First-principles data

a collision-limit estimate on PBE0-D3(BJ) gives the gas-phase reaction Zn(SiH3)Cl → Zn(SiH3) + Cl (remark: not checked against measurements) a log10 of an upper bound on the high-pressure rate constant in s⁻¹ (200 °C) of -31.6, a log10 of an upper bound on the high-pressure rate constant in s⁻¹ (300 °C) of -23.1 and a log10 of an upper bound on the high-pressure rate constant in s⁻¹ (400 °C) of -17.1.
HSE06 on r²SCAN geometries predicts that an O atom (bonded to 1 Ga and 2 Zn; 3.43 Å from the defect) at an O vacancy holding two H (charge +2; as one H on metal and a hydroxyl; the missing O was bonded to 1 Ga and 3 Zn; nearest metals Ga at 1.9 Å, Zn at 1.9 Å, Zn at 2.1 Å, Zn at 2.8 Å and Zn at 3.3 Å) in amorphous oxide of Ga and Zn in the atomic ratio 1:2 (remark: such values missed their lab check; a learned potential made the glass; the sign means little, as η is near 1) has a quadrupole coupling C_Q of ¹⁷O of -4.51 MHz.
DFT (PBEsol) gives polar orthorhombic (Pca21) ZrO2 with La on 6.25% of the cation sites and compensating vacancies on 1.56% of the O sites (stress-free, one quasi-random Zr30La2O63 cell, single domain, axis 1 the long one and 3 along the polarization as counted from fluorite) (remark: not checked against measurements) an elastic constant C44 of 77 GPa, an elastic constant C55 of 72 GPa and an elastic constant C66 of 102 GPa.
ωB97M-V/SMD//B3LYP-D4 with 12 explicit outer waters predicts that [Ce(OH)(H2O)7]²⁺(aq) (dodecahedral, doublet) has a total intrinsic atomic orbital charge on the outer waters of 0.37 e.
ωB97M-V//ωB97X-D3(BJ) predicts that the gas-phase reaction Al(CH3)3 + Si(OCH3)(OSiH3)3 → Al(OSi(OSiH3)3)(CH3)2 + C2H6 (second reactant: a molecular model of a methoxy group; surface modeled: silica) has a Eckart tunneling factor at the highest transition state (100 °C) of 1.4, a Eckart tunneling factor at the highest transition state (200 °C) of 1.2, a Eckart tunneling factor at the highest transition state (300 °C) of 1.1 and a Eckart tunneling factor at the highest transition state (400 °C) of 1.1.
transition-state theory on RPBE with PBEsol's prefactor predicts that a single Rh adatom on Rh(111) under 1.5% of biaxial compression (remark: not checked against measurements) has a rate per path of hopping in the easiest direction (25 °C) of 8.3e+09 s⁻¹, a rate per path of hopping in the easiest direction (100 °C) of 2.5e+10 s⁻¹ and a rate per path of hopping in the easiest direction (250 °C) of 8.7e+10 s⁻¹.
harmonic transition-state theory on r²SCAN+rVV10//rev-vdW-DF2 predicts that Al(CH3)3(ads) → Al(CH3)2(ads) + CH3(ads) on θ-CuAl2(001) (Al termination, acetylacetonate precoverage 2.2 nm⁻²) (1.83 nm² cell, acac: acetylacetonate) (remark: the same calculation in rev-vdW-DF2 missed its lab check on clean surfaces' barriers; the layer has a lower arrangement that the search missed; the layer rearranges into a higher form than its reference, and a lower one may exist; the barrier may be too low, as DFT didn't follow the whole path; getting through the layer probably has a higher barrier) has a log10 of the forward rate constant in s⁻¹ (200 °C) of 0.7, a log10 of the forward rate constant in s⁻¹ (300 °C) of 2.2, a log10 of the forward rate constant in s⁻¹ (400 °C) of 3.3 and a log10 of the reaction probability per collision from the gas (300 °C, if the layer doesn't block it) of -9.9.
RPA@PBEsol//r²SCAN+rVV10 predicts that SiH3(NMe2) adsorbed on Si(100)-(2×1), with one H on each dimer atom (coverage 0.85 per nm², intact) (remark: not checked against measurements) has an adsorption energy (negative if bound) of -0.27 eV.